{"compound": "Ti(CH3)Cl3 adsorbed on Al-terminated γ-TiAl(110) precovered with 3.7 CH3CH(CH2)CH3 per nm²", "system": "1.37 nm² cell", "method": "rev-vdW-DF2", "remark": "the layer rearranges into a higher form than its reference, and a lower one may exist; may include a further rebuilding of the surface", "shortest titanium-titanium bond from adsorbate to surface [Å]": 2.70, "closest Ti(ads)–Al(surf) contact [Å]": 2.78, "closest C(ads)–Al(surf) contact [Å]": 2.21, "closest Cl(ads)–Al(surf) contact [Å]": 2.33, "Ti-C bond length of the adsorbed species [Å]": 2.20, "length of the longest C-H bond within the adsorbed species [Å]": 1.12}